When a (11-20)-oriented ordered Cd0.5Zn0.5Te surface (space group R3m) (9.0 Å film) is calculated with HSE06@PBE, the calculated electronic band gap is 2.20 eV.